Computed values

single Na atom adsorbed on Ni(111) by RPBE => distance to the nearest Ni atom (at its lowest site) 2.86 Å, height above the clean surface's outermost atom (at its lowest site) 2.50 Å, Bader charge (at its lowest site) 0.80 e, magnitude of its Hirshfeld spin moment (at its lowest site) 0.03 μB